When InGaPAs [Cm, #8] is calculated with MS2, the theoretical energy gap is 0.56 eV.
When cubic BaTiO3 [Pm-3m] is calculated with r²SCANh, the theoretical energy gap is 2.88 eV. In experiments on BaTiO3 (Pm-3m), the band gap is 3.41 eV (thermal gap from high-temperature equilibrium conductivity (above 600 C), conductivity minimum vs PO2).
We ran HSE06@PBE on Zn2SSe [P-4m2] (-2.4% biaxial strain in the (001) plane, other dimensions held) and found that its theoretical energy gap is 2.92 eV.
When orthorhombic antimony(III) oxide [Pccn, #56] is calculated with B3LYP, the theoretical energy gap is 3.42 eV. In the lab, it shows an optical gap of 3.3 eV (orthorhombic).
We ran DFT (LDA) on In3AlP2N2 [Ima2, #46] and found that its theoretical energy gap is 0.00 eV.
When CeB3C3 [R3m, #160] (+1.5% (0001) biaxial strain) is calculated with DFT-r2SCAN, the theoretical energy gap is 0.00 eV.
We ran HSE06@PBE on a 2D slab of tungsten molybdenum selenide WMoSe4 and found that its theoretical energy gap is 2.05 eV.
When Bi2CdS4 [I-42d] (at 8 GPa) is calculated with DFT-HSE06, the theoretical energy gap is 1.13 eV.
When the indium gallium arsenide InGa3As4 [P-43m, #215] (-1.2% (001) biaxial strain) is calculated with GW (G₀W₀@PBE), the theoretical energy gap is 0.91 eV. In experiments on In0.25Ga0.75As (alloy, F-43m), the band gap is 1.18 eV (film, strained on GaAs, optical measurement).
We ran DFT (LDA) on W3O5Se4 [Amm2, #38] (pressure: 0.5 GPa) and found that its theoretical energy gap is 0.00 eV.
When LaPbAlTiO6 [P42/mmc] is calculated with AM05, the theoretical energy gap is 2.16 eV.
When CsBr2F [P4/mmm, #123] is calculated with PW91, the theoretical energy gap is 1.76 eV.
We ran AM05 on the zirconium tin sulfide ZrSnS4 [P3m1, #156] and found that its theoretical energy gap is 0.99 eV.
When the scandium gallium oxide ScGaO3 [R32, #155] is calculated with DFT-PBE, the theoretical energy gap is 3.90 eV.
We ran PBE+D3 on the lead zinc selenide Pb3ZnSe4 [R-3m, #166] (pressure: 6 GPa) and found that its theoretical energy gap is 0.00 eV.
When the strontium lead titanium oxide SrPbTi2O6 [P4/mmm, #123] is calculated with DFT-HSE06, the theoretical energy gap is 3.23 eV. In experiments on Pb0.5Sr0.5TiO3 (alloy), the optical gap is 3.55 eV (film).